Computed values

At the r2SCAN meta-GGA level, CdBeF4 [I41/a] shows a volume of 10.6 Å³/atom. According to r2SCAN meta-GGA, K2CuTaO4 [#123] has an energy of formation of -2.23 eV/atom.